Simulation summary

[PET-MAD-S 1.6 (machine-learned potential)] Ti-Al compound TiAl₂ [I4₁/amd], Ti-site Bi, 1 of 8 replaced: substitutional energy = 3.52 eV
[DFT (r2SCAN)] yttrium zirconium indium carbide (Y₂ZrInC) [P4/mmm], In-site Zn, 1 of 6 replaced: substitutional energy = 1.29 eV